Calculated properties

With HSE06 hybrid DFT, we obtain for vanadium substituting for Hf in tetragonal hafnium silicate in I41/amd (charge 0, spin 1/2, about D2d symmetry, nucleus: Si with 4 O at 1.63 Å, 3.55 Å from the atom with the most spin, mean of 4 alike) (remark: the isotropic part lacks core polarization) a smallest-magnitude principal value of the ²⁹Si hyperfine tensor of 1.11 MHz, an intermediate-magnitude principal value of the ²⁹Si hyperfine tensor of 1.29 MHz and a largest-magnitude principal component of A(²⁹Si) of 1.79 MHz.
Calculations on S on Si's site next to Sn on Si's site in diamond cubic Si in Fd-3m (charge +1, spin 1/2, about C3v symmetry, nucleus: Si with 4 Si at 2.35 to 2.36 Å, 8.12 Å from the atom with the most spin, mean of 3 alike) with HSE06 hybrid DFT (remark: probably depends on the cell's size; the isotropic part lacks core polarization) yield a smallest-magnitude principal value of the ²⁹Si hyperfine tensor of -9.41 MHz, an intermediate-magnitude principal value of the ²⁹Si hyperfine tensor of -9.42 MHz and a largest-magnitude principal component of A(²⁹Si) of -10.1 MHz.
Calculations on the S_C-O_C associate in 4H-silicon carbide (4H polytype, charge +1, spin 1/2, on the hexagonal site of C and the hexagonal site of C, about C1 symmetry, nucleus: Si with 1 O at 1.81 Å and 3 C at 1.84 to 1.87 Å, with the most spin) with HSE06 hybrid DFT (remark: probably depends on the cell's size; sensitive to the k-mesh; rough, as it's sensitive to the k-mesh; the isotropic part lacks core polarization) yield a smallest-magnitude principal value of the ²⁹Si hyperfine tensor of -4.32 MHz, an intermediate-magnitude principal value of the ²⁹Si hyperfine tensor of -5.59 MHz and a largest-magnitude principal component of A(²⁹Si) of -38.6 MHz.
Calculations on the Ti_Si-C_Si associate in beta-silicon nitride in P63/m (charge -3, spin 1/2, about C1 symmetry, nucleus: Si with 4 N at 1.67 to 1.76 Å, 3.03 Å from the atom with the most spin) with HSE06 hybrid DFT (remark: the isotropic part lacks core polarization) yield a smallest-magnitude principal value of the ²⁹Si hyperfine tensor of -23.9 MHz, an intermediate-magnitude principal value of the ²⁹Si hyperfine tensor of -24.4 MHz and a largest-magnitude principal component of A(²⁹Si) of -26.5 MHz.
With HSE06 hybrid DFT, we obtain for Ag on Si's site in zinc-blende SiGe in F-43m (an ordered alloy, charge +1, spin 1, about Cs symmetry, nucleus: Si with 4 Ge at 2.37 to 2.40 Å, 4.72 Å from the atom with the most spin, mean of 2 alike) (remark: the isotropic part lacks core polarization) a smallest-magnitude principal value of the ²⁹Si hyperfine tensor of 0.09 MHz, an intermediate-magnitude principal value of the ²⁹Si hyperfine tensor of 0.83 MHz and a largest-magnitude principal component of A(²⁹Si) of -5.87 MHz.
Calculations on Hf on Al's site next to Si on Al's site in wurtzite AlN in P63mc (charge +1, spin 1/2, about C1 symmetry, nucleus: Si with 4 N at 1.73 to 1.78 Å, part of the defect, 3.25 Å from the atom with the most spin) with HSE06 hybrid DFT (remark: sensitive to the k-mesh; the isotropic part lacks core polarization) yield a smallest-magnitude principal value of the ²⁹Si hyperfine tensor of -73.0 MHz, an intermediate-magnitude principal value of the ²⁹Si hyperfine tensor of -73.3 MHz and a largest-magnitude principal component of A(²⁹Si) of -81.9 MHz.
Calculations on the v_O-S_O associate in quartz (silica) in P3221 (charge +1, spin 1/2, about C1 symmetry, nucleus: Si with 3 O at 1.61 to 1.62 Å and 1 S at 2.10 Å, 3.45 Å from the atom with the most spin) with HSE06 hybrid DFT (remark: this charge is never the stable one; the isotropic part lacks core polarization) yield a smallest-magnitude principal value of the ²⁹Si hyperfine tensor of -29.4 MHz, an intermediate-magnitude principal value of the ²⁹Si hyperfine tensor of -29.5 MHz and a largest-magnitude principal component of A(²⁹Si) of -36.1 MHz.
Calculations on the Zr_Hf-Si_Hf associate in orthorhombic hafnia in Pca21 (charge +1, spin 1/2, about C1 symmetry, nucleus: Si with 6 O at 1.78 to 1.87 Å, part of the defect, 1.78 Å from the atom with the most spin) with HSE06 hybrid DFT (remark: the electron may be partly the host's own; the isotropic part lacks core polarization) yield a smallest-magnitude principal value of the ²⁹Si hyperfine tensor of 31.1 MHz, an intermediate-magnitude principal value of the ²⁹Si hyperfine tensor of 32.4 MHz and a largest-magnitude principal component of A(²⁹Si) of 33.2 MHz.
With HSE06 hybrid DFT, we obtain for F on O's site next to Y on Zr's site in ZrSiO4 in I41/amd (charge +1, spin 1/2, about C1 symmetry, nucleus: Si with 4 O at 1.62 to 1.66 Å, 3.03 Å from the atom with the most spin) (remark: the isotropic part lacks core polarization) a smallest-magnitude principal value of the ²⁹Si hyperfine tensor of 11.3 MHz, an intermediate-magnitude principal value of the ²⁹Si hyperfine tensor of 12.9 MHz and a largest-magnitude principal component of A(²⁹Si) of 13.1 MHz.
Calculations on Cr on Si's site in Si2N2O in Cmc21 (charge -1, spin 3/2, about C1 symmetry, nucleus: Si with 1 O at 1.64 Å and 3 N at 1.69 to 1.74 Å, 2.99 Å from the atom with the most spin) with HSE06 hybrid DFT (remark: the isotropic part lacks core polarization) yield a smallest-magnitude principal value of the ²⁹Si hyperfine tensor of -7.90 MHz, an intermediate-magnitude principal value of the ²⁹Si hyperfine tensor of -8.09 MHz and a largest-magnitude principal component of A(²⁹Si) of -10.2 MHz.